Simulation summary

Q: What does DFT-LDA give for rock-salt BN?
A: The energy relative to the P63/mmc phase is 1645 meV/atom.